Within BEEF-vdW, Ba3Zn2Sn2Pb2 [Cm] (remark: doubtful: it includes the strain energy of another functional's geometry) is found to have an excess enthalpy over a mechanical mixture of C2/m Ba3Zn2Sn4 and C2/m Ba3Zn2Pb4 of 7.452 meV per atom.
Ba3Zn2SnPb3 [Cm] was studied in DFT (PBEsol) (remark: doubtful: the cell and its end members may not have kept one structure), where its excess enthalpy over a mechanical mixture of C2/m Ba3Zn2Sn4 and C2/m Ba3Zn2Pb4 equals -0.754 meV per atom.